DFT results

Al3W (001) surface (C2/m); PET-MAD, on structures that it relaxed and DFT didn't (remark: on (001), with the saddle 0.02 eV below the gas); energy barrier for dissociating gaseous CO on the surface from a machine learning force field (MLFF), with structures optimised by the same model: 0.00 eV
Ca6As2Se3 (10-1) surface (C2/m); PET-MAD, on structures that it relaxed and DFT didn't (remark: on (10−1), C next to As and Ca, O to Ca); energy barrier for dissociating gaseous CO on the surface from a machine learning force field (MLFF), with structures optimised by the same model: 1.24 eV; activation energy for CO* dissociation (ML potential energies and geometries): 1.81 eV; CO dissociation TS energy from a machine-learning potential on structures it optimized: 1.24 eV; machine-learned force field (MLFF) energy of side-by-side CO dissociation products at MLFF-optimized geometries: 0.80 eV